Computed values

the reaction CHCHC* → CHC* + CH* on Al-terminated D023-ZrAl3(110) was studied in rev-vdW-DF2, where its C–C separation in the transition state of the bond undergoing scission equals 2.09 Å, its imaginary frequency of the transition state (magnitude, rigid slab) equals 367 cm-1, its net Bader charge of the adsorbate at the transition state equals -3.20 e and its zero-point energy correction to the forward activation energy equals -0.10 eV. near-interfacial V_N (F added) in Si3N4/Si(001) (at a depth of 2.1 Å in amorphous Si3N4 from interface 1) was studied in TASK (remark: one site in one model; one charge is only metastable; includes a wider rearrangement of the stack; the defect moves or rebonds away from this site; the same calculation in HSE06 missed its lab check), where its defect level (0/-1) above EV of silicon equals 2.24 eV and its defect level (0/-2) above EV of silicon equals 2.26 eV. Within optB88-vdW on rev-vdW-DF2 geometries, an ordered monolayer of the carboxylic acid C12H25NO2 (R-COOH → RCOO* + H*, R = 11-aminoundecyl, H* on a surface anion) on clean rutile SnO2(110) (2.33 molecules per square nanometre, with 1 in the computational cell) (remark: not checked against measurements; sensitive to the slab's thickness) is found to have a grafting energy per molecule from the vapour onto the ungrafted surface (favourable when negative) of -3.87 eV. Within r2SCAN+rVV10, the band of the symmetric C-H stretch of CH3 bonded to C (4 modes per cell) at the reacting site after the step Si-H* + Ir(acac)3 → Si-Ir(acac)2* + Hacac on (2×1)-reconstructed Si(100) surface with each dimer atom capped by a single H (supercell cross-section 1.2 nm²) (remark: the product may have lower forms) is found to have an average length of the stretching bonds of 1.093 Å and a Cartesian interatomic force constant along the bond of 29.8 eV/Å². A C atom (bonded to 3 H and C) of intact adsorbed acetic acid on surface-hydroxylated m-HfO2(001) (7.6 OH_br/nm²) (at a coverage of 0.95/nm²) was studied in HSE06 ΔSCF on r2SCAN+rVV10 geometries (remark: not checked against measurements; at best metastable, as a reacted form is lower), where its ΔEB(C 1s) relative to C coordinated by 3 H and one C in AcOH gas equals -0.36 eV. The etch step Br2(g) → Br (held as an anion, near the surface but with no covalent bond to it) + Br (on the site's own Ge and its neighbour Ge), with the surface's Ge-Ge (the named bond) parted (the first reaction of Br2 near the Ge-Ge chain bond of (*Ge)(*GeH)2GeBr) on mono-H-terminated Ge(110), one H per top-layer Ge (1.36 nm^2 surface supercell) was studied in HSE06-D3(BJ)//r2SCAN+rVV10 with a ωB97M-V cluster correction (remark: not checked against measurements), where its adsorption energy before reaction (negative if bound) equals -0.30 eV and its reaction energy from the separated reactants to the product equals 0.59 eV. a shorted capacitor of wurtzite ZnO (0001) between N-ended ZrN(111) electrodes (8 cation planes thick, rock-salt ZrN strained to fit the film, abrupt single-domain model) was studied in r2SCAN+rVV10 (remark: not checked against measurements; carriers spilled into the film in r2SCAN+rVV10, so barriers and fields reflect a pinned band edge, not the interface), where its zero-field OOP polarization of the mid-film geometry (layered-hexagonal ref.) equals 80.9 μC/cm2 and its electric displacement field (D) at the film midplane equals 77.3 μC/cm2. Within ωB97X-D3(BJ), gaseous IrO(C2H4)(acac) (acac: acetylacetonate) is found to have a dipole moment of 4.79 D.